Computed values

Task: estimate the BEEF-vdW result for rhombohedral ordered RhPSe0.25S0.75 (R3) (remark: doubtful).
Answer: effective mass of electrons 0.56 mₑ

Task: estimate the PBEsol+DMFT result for Bi substituting for Co in La2CoPtO6 (P21/c) (1 in 4).
Answer: maximum PM-phase persistent d-shell moment 2.813 μB and largest instantaneous d-shell magnetic moment 2.855 μB

Task: estimate the HSE result for a neutral H vacancy (V_H) in monoclinic Cs4HClBr2 (P2/m) (32-site supercell).
Answer: theoretical largest gap near E_F 2.664 eV, theoretical HOMO-LUMO energy gap ΔE_HL 0.653 eV, net spin magnetization integrated over the cell 1 μB and largest atomic spin magnetic moment 0.024 μB

Q: What does r²SCAN give for a neutral Nb antisite on the Hg site (Nb_Hg) in trigonal Hg2NbF6 (P-31m) (27-site supercell)?
A: The average outward relaxation of the first-neighbor shell around the defect is -0.202 Å and the maximum change in position of a host atom is 0.378 Å.